{"formula": "Ag2HfBr5I", "sg": "I4mm", "xc": "DFT-HSE06", "calculated smallest direct gap [eV]": 2.891, "median energy of the optical transitions [eV]": 8.019}
{"formula": "PtF4", "sg": "I41md", "case": "+1.5% uniaxial strain along [110]", "xc": "DD-RSH-CAM", "calculated smallest direct gap [eV]": 5.432}
{"formula": "baddeleyite titanium(IV) oxide", "measured": "TiO2 (anatase, I41/amd): smallest direct gap = 3.5 eV, hole mass = 0.8 m_e (298 K)", "xc": "DFT-HSE06", "calculated smallest direct gap [eV]": 3.990, "hole mass (harmonic mean over directions) [m_e]": 1.019}
{"formula": "C2H6N10O2", "sg": "P-1", "case": "-1% biaxial strain in the (001) plane", "xc": "B1WC", "calculated smallest direct gap [eV]": 4.718}